Relaxed structures from a DFT study of a single Ni adatom on Ni(111) under 3% of biaxial tension

They can include metastable forms and reference structures, such as a clean host or a free molecule. Learned potentials proposed many of the starting structures, and made any amorphous part.

A clean slab (Ni64, net moment 52 μB), relaxed in r2SCAN+rVV10 with the first 32 atoms held:
64
Lattice="10.0971 0 0 5.0486 8.7444 0 0 0 21.5" pbc="T T F"
Ni 1.262 0.729 2
Ni 3.786 0.729 2
Ni 6.311 0.729 2
Ni 8.835 0.729 2
Ni 2.524 2.915 2
Ni 5.049 2.915 2
Ni 7.573 2.915 2
Ni 10.097 2.915 2
Ni 3.786 5.101 2
Ni 6.311 5.101 2
Ni 8.835 5.101 2
Ni 11.359 5.101 2
Ni 5.049 7.287 2
Ni 7.573 7.287 2
Ni 10.097 7.287 2
Ni 12.621 7.287 2
Ni 2.524 1.457 4.001
Ni 5.049 1.457 4.001
Ni 7.573 1.457 4.001
Ni 10.097 1.457 4.001
Ni 3.786 3.643 4.001
Ni 6.311 3.643 4.001
Ni 8.835 3.643 4.001
Ni 11.359 3.643 4.001
Ni 5.049 5.83 4.001
Ni 7.573 5.83 4.001
Ni 10.097 5.83 4.001
Ni 12.621 5.83 4.001
Ni 6.311 8.016 4.001
Ni 8.835 8.016 4.001
Ni 11.359 8.016 4.001
Ni 13.884 8.016 4.001
Ni 0 0 5.961
Ni 2.524 0 5.961
Ni 5.049 0 5.961
Ni 7.573 0 5.961
Ni 1.262 2.186 5.961
Ni 3.786 2.186 5.961
Ni 6.311 2.186 5.961
Ni 8.835 2.186 5.961
Ni 2.524 4.372 5.961
Ni 5.049 4.372 5.961
Ni 7.573 4.372 5.961
Ni 10.097 4.372 5.961
Ni 3.786 6.558 5.961
Ni 6.311 6.558 5.961
Ni 8.835 6.558 5.961
Ni 11.359 6.558 5.961
Ni 1.262 0.729 7.906
Ni 3.786 0.729 7.906
Ni 6.311 0.729 7.906
Ni 8.835 0.729 7.906
Ni 2.524 2.915 7.906
Ni 5.049 2.915 7.906
Ni 7.573 2.915 7.906
Ni 10.097 2.915 7.906
Ni 3.786 5.101 7.906
Ni 6.311 5.101 7.906
Ni 8.835 5.101 7.906
Ni 11.359 5.101 7.906
Ni 5.049 7.287 7.906
Ni 7.573 7.287 7.906
Ni 10.097 7.287 7.906
Ni 12.621 7.287 7.906

A clean slab (Ni64, net moment 46.1 μB), relaxed in RPBE with the first 32 atoms held:
64
Lattice="10.3526 0 0 5.1763 8.9656 0 0 0 22.0439" pbc="T T F"
Ni 1.294 0.747 2.051
Ni 3.882 0.747 2.051
Ni 6.47 0.747 2.051
Ni 9.059 0.747 2.051
Ni 2.588 2.989 2.051
Ni 5.176 2.989 2.051
Ni 7.764 2.989 2.051
Ni 10.353 2.989 2.051
Ni 3.882 5.23 2.051
Ni 6.47 5.23 2.051
Ni 9.059 5.23 2.051
Ni 11.647 5.23 2.051
Ni 5.176 7.471 2.051
Ni 7.764 7.471 2.051
Ni 10.353 7.471 2.051
Ni 12.941 7.471 2.051
Ni 2.588 1.494 4.102
Ni 5.176 1.494 4.102
Ni 7.764 1.494 4.102
Ni 10.353 1.494 4.102
Ni 3.882 3.736 4.102
Ni 6.47 3.736 4.102
Ni 9.059 3.736 4.102
Ni 11.647 3.736 4.102
Ni 5.176 5.977 4.102
Ni 7.764 5.977 4.102
Ni 10.353 5.977 4.102
Ni 12.941 5.977 4.102
Ni 6.47 8.219 4.102
Ni 9.059 8.219 4.102
Ni 11.647 8.219 4.102
Ni 14.235 8.219 4.102
Ni 0 0 6.104
Ni 2.588 0 6.104
Ni 5.176 0 6.104
Ni 7.764 0 6.104
Ni 1.294 2.241 6.104
Ni 3.882 2.241 6.104
Ni 6.47 2.241 6.104
Ni 9.059 2.241 6.104
Ni 2.588 4.483 6.104
Ni 5.176 4.483 6.104
Ni 7.764 4.483 6.104
Ni 10.353 4.483 6.104
Ni 3.882 6.724 6.104
Ni 6.47 6.724 6.104
Ni 9.059 6.724 6.104
Ni 11.647 6.724 6.104
Ni 1.294 0.747 8.088
Ni 3.882 0.747 8.088
Ni 6.47 0.747 8.088
Ni 9.059 0.747 8.088
Ni 2.588 2.989 8.088
Ni 5.176 2.989 8.088
Ni 7.764 2.989 8.088
Ni 10.353 2.989 8.088
Ni 3.882 5.23 8.088
Ni 6.47 5.23 8.088
Ni 9.059 5.23 8.088
Ni 11.647 5.23 8.088
Ni 5.176 7.471 8.088
Ni 7.764 7.471 8.088
Ni 10.353 7.471 8.088
Ni 12.941 7.471 8.088
